Calculated properties

Crystal; Space group; System; Theory; Result
RuAlO3; R-3; -; PBEsol; "density of states within about 0.2 eV of the Fermi energy 0.404 states/eV per atom; spin polarisation near the Fermi level -90.13 %; maximum local spin moment 0.874 Bohr magnetons"
C10H6B2F4N4; C2/m; -; HSE06+BSE; "binding energy E_b of the lowest-energy direct exciton 1.539 eV; first bright exciton energy E_X 3.492 eV; RI at 589 nm (incl. excitons) 1.806"
Ag₂Hg₂TiS₄; I-42m; -; LDA; volume 21 Å³ per atom
LaCeMn₂Al₆; Fm-3m; -; MACE-MPA-0 (machine-learned potential); lowest zone-centre optic mode frequency (negative when imaginary) 59.11 cm-1
CoNi₂Al₃; P-3m1; -; HSE06; volume 12 Å³ per atom
Ca₂SnO₄; Pbam; +2% biaxial strain in the (100) plane; r2SCAN; "strain energy E_s 8.102 meV atom⁻¹; mean in-plane stress σ_∥ (positive = tensile) 5.117 GPa"
A15 V₃Co; -; +2% biaxial strain in the (110) plane; PBEsol; "density of states within about 0.2 eV of the Fermi energy 0.806 states/eV per atom; strain energy E_s 11.85 meV atom⁻¹; mean in-plane stress σ_∥ (positive = tensile) 7.596 GPa"
Ge₄Si₇C; P3m1; -; HSE06; volume 19 Å³ per atom
Cs₂TlCl₅; I4mm; -0.75% uniaxial strain along [110]; HSE06; "lattice parameter a 7.889 Å; unit cell dimension c 9.894 Å; ρ_calc 3.492 g/cm3; average nearest-neighbor distance ⟨d_NN⟩ 2.801 Å; shortest bond length from Cl to its first coordination sphere 2.456 Å; largest Cl–ligand distance in the first coordination shell 2.550 Å"
ordered AlP₀.₂As₀.₆Sb₀.₂; Imm2; Imm2 order with 20% unlike pairs; r2SCAN; volume 24 Å³ per atom
La₂PdZnSb₂O₂; P-4m2; -; r2SCAN; "ρ_calc 7.095 g/cm3; average nearest-neighbor distance ⟨d_NN⟩ 2.546 Å; lattice parameter a 4.105 Å; unit cell dimension c 10.07 Å; Sb-site bond length averaged over the 4 nearest neighbours 2.711 Å"
ordered Mg₀.₈Zn₀.₂S₀.₂Se₀.₈; P1; -; PBEsol; volume 25 Å³ per atom
Cs6TaNbPo8; P-43m; -; PBEsol; ΔE_f -0.5 eV/atom
FeIr₃; Pm-3m; on the lattice of UIr3; PBEsol; bulk modulus K 123 GPa
Ga₄AlPN₆; R3; on the lattice of Ga4AlBN6; PBEsol; conduction-band effective mass 0.69 mₑ
Ga₂Al₂NP₃; Cm; -1% biaxial strain in the (100) plane; PBEsol; "strain energy E_s 2.539 meV atom⁻¹; mean in-plane stress σ_∥ (positive = tensile) -2.373 GPa"